First-principles data

| Compound | Space group | Functional | Result |
|---|---|---|---|
| Mo₃Al₂Si₄ | C2 | r2SCAN meta-GGA | ħω_p (r²SCAN) 2.64 eV; 300 K resistivity of 8-nm-wide square nanowires calculated with the r²SCAN functional 42.1 uOhm cm; Ziman resistivity ρ_e-ph at T = 77 K (r²SCAN) 4.46 uOhm cm; r2SCAN Drude scattering time τ at 300 K 12.6 fs; temperature coefficient of the phonon-limited resistivity at 300 K in r2SCAN 0.412 % per K; resistivity anisotropy ρ_max/ρ_min 3.23 |
| Zr₂InC MAX phase | - | r2SCAN meta-GGA | ħω_p (r²SCAN) 3.84 eV; 300 K resistivity of 8-nm-wide square nanowires calculated with the r²SCAN functional 21.4 uOhm cm; Ziman resistivity ρ_e-ph at T = 77 K (r²SCAN) 2.02 uOhm cm; r2SCAN Drude scattering time τ at 300 K 21.8 fs; temperature coefficient of the phonon-limited resistivity at 300 K in r2SCAN 0.393 % per K; ratio of the largest to the smallest principal resistivity calculated with r2SCAN 5.70 |
| W3Mo13 | Amm2 | r2SCAN meta-GGA | ħω_p (r²SCAN) 7.50 eV; 300 K resistivity of 8-nm-wide square nanowires calculated with the r²SCAN functional 16.9 uOhm cm; Ziman resistivity ρ_e-ph at T = 77 K (r²SCAN) 0.80 uOhm cm; r2SCAN Drude scattering time τ at 300 K 11.9 fs; temperature coefficient of the phonon-limited resistivity at 300 K in r2SCAN 0.380 % per K; ratio of the largest to the smallest principal resistivity calculated with r2SCAN 1.01 |
| Rb₂Rh₃Te₆ | C2/m | r2SCAN meta-GGA | ħω_p (r²SCAN) 1.60 eV; 300 K resistivity of 8-nm-wide square nanowires calculated with the r²SCAN functional 226.1 uOhm cm; Ziman resistivity ρ_e-ph at T = 77 K (r²SCAN) 63.87 uOhm cm; r2SCAN Drude scattering time τ at 300 K 6.5 fs; temperature coefficient of the phonon-limited resistivity at 300 K in r2SCAN 0.343 % per K; ratio of the largest to the smallest principal resistivity calculated with r2SCAN 27.00 |
| Mg₆Al₇ | R3̄m | r2SCAN meta-GGA | ħω_p (r²SCAN) 6.55 eV; 300 K resistivity of 8-nm-wide square nanowires calculated with the r²SCAN functional 18.5 uOhm cm; Ziman resistivity ρ_e-ph at T = 77 K (r²SCAN) 1.22 uOhm cm; r2SCAN Drude scattering time τ at 300 K 11.4 fs; temperature coefficient of the phonon-limited resistivity at 300 K in r2SCAN 0.383 % per K; ratio of the largest to the smallest principal resistivity calculated with r2SCAN 1.83 |
| TiV₃Ga₂C₂ | P3m1 | r2SCAN meta-GGA | ħω_p (r²SCAN) 2.97 eV; 300 K resistivity of 8-nm-wide square nanowires calculated with the r²SCAN functional 41.1 uOhm cm; Ziman resistivity ρ_e-ph at T = 77 K (r²SCAN) 2.78 uOhm cm; r2SCAN Drude scattering time τ at 300 K 17.3 fs; temperature coefficient of the phonon-limited resistivity at 300 K in r2SCAN 0.428 % per K; ratio of the largest to the smallest principal resistivity calculated with r2SCAN 1.98 |
| BaPd2As2 | P4/mmm | r2SCAN meta-GGA | ħω_p (r²SCAN) 4.25 eV; 300 K resistivity of 8-nm-wide square nanowires calculated with the r²SCAN functional 36.8 uOhm cm; Ziman resistivity ρ_e-ph at T = 77 K (r²SCAN) 5.59 uOhm cm; r2SCAN Drude scattering time τ at 300 K 9.9 fs; temperature coefficient of the phonon-limited resistivity at 300 K in r2SCAN 0.347 % per K; resistivity anisotropy ρ_max/ρ_min 2.15 |
| C15 LaNi₂ | Fd3̄m | r2SCAN meta-GGA | ħω_p (r²SCAN) 3.68 eV; 300 K resistivity of 8-nm-wide square nanowires calculated with the r²SCAN functional 41.9 uOhm cm; phonon contribution to the electrical resistivity at 77 K (Ziman formula) 6.69 uOhm cm; r2SCAN Drude scattering time τ at 300 K 11.2 fs; temperature coefficient of the phonon-limited resistivity at 300 K in r2SCAN 0.345 % per K; ratio of the largest to the smallest principal resistivity calculated with r2SCAN 1.00 |
| Ba₂CaSn₂N₂ | P2₁/m | r2SCAN meta-GGA | ħω_p (r²SCAN) 2.13 eV; 300 K resistivity of 8-nm-wide square nanowires calculated with the r²SCAN functional 25.8 uOhm cm; Ziman resistivity ρ_e-ph at T = 77 K (r²SCAN) 10.10 uOhm cm; r2SCAN Drude scattering time τ at 300 K 19.3 fs; temperature coefficient of the phonon-limited resistivity at 300 K in r2SCAN 0.371 % per K; resistivity anisotropy ρ_max/ρ_min 46.01 |
| Nb3Ge2 | P4/mbm | r2SCAN meta-GGA | ħω_p (r²SCAN) 3.70 eV; 300 K resistivity of 8-nm-wide square nanowires calculated with the r²SCAN functional 65.4 uOhm cm; Ziman resistivity ρ_e-ph at T = 77 K (r²SCAN) 10.24 uOhm cm; τ_Drude(300 K) 5.54 fs; temperature coefficient of the phonon-limited resistivity at 300 K in r2SCAN 0.361 % per K; ratio of the largest to the smallest principal resistivity calculated with r2SCAN 2.53 |
| Ti₄GaN₂ | Cmcm | r2SCAN meta-GGA | ħω_p (r²SCAN) 3.07 eV; 300 K resistivity of 8-nm-wide square nanowires calculated with the r²SCAN functional 26.4 uOhm cm; phonon contribution to the electrical resistivity at 77 K (Ziman formula) 2.95 uOhm cm; r2SCAN Drude scattering time τ at 300 K 14.4 fs; temperature coefficient of the phonon-limited resistivity at 300 K in r2SCAN 0.431 % per K; ratio of the largest to the smallest principal resistivity calculated with r2SCAN 4.07 |
| In₃GeO₆ | Cmc2₁ | r2SCAN meta-GGA | ħω_p (r²SCAN) 3.09 eV; 300 K resistivity of 8-nm-wide square nanowires calculated with the r²SCAN functional 59.8 uOhm cm; phonon contribution to the electrical resistivity at 77 K (Ziman formula) 2.84 uOhm cm; r2SCAN Drude scattering time τ at 300 K 16.3 fs; temperature coefficient of the phonon-limited resistivity at 300 K in r2SCAN 0.440 % per K; ratio of the largest to the smallest principal resistivity calculated with r2SCAN 1.58 |